DFT results

1. BiNaTeS (R3m, No. 160): vdW-DF3-opt2 total magnetic moment per atom 0.00 Bohr magnetons per atom
2. SrB$_{2}$O$_{4}$ (strontium metaborate) (C2/c, No. 15): r2SCAN ΔE$_{f}$ -2.91 eV per atom